compound; space group; system; method; theoretical Eg (direct) [eV]; measured
LaLuSi2O7; C2; -; PBE0@PBE; 7.521; -
Au1 In2 Li1 Se4; I-4; at the lattice parameters of LiAgIn2Se4; DFT-PBE; 0.340; -
ScIn2AlO6; R3; -; HSE03; 4.381; -
B20 OsSi; -; -; GW (G0W0 from PBEsol); 0.888; band gap 0.34 eV (cubic FeSi type, 300 K)